With HSE06 hybrid DFT, we obtain for the C_Si–F complex near the interface between SiO2 and the polar faces of 4H-SiC (depth 3.2 Å in the 4H-SiC, SiO2 on Si-face (0001), interface 1) (remark: one site in one model; its depth differs with its charge; this method missed its lab check) a transition level above valence band of 4H-SiC (+1/0) of 1.78 eV and a transition level above valence band of 4H-SiC (0/-1) of 2.64 eV.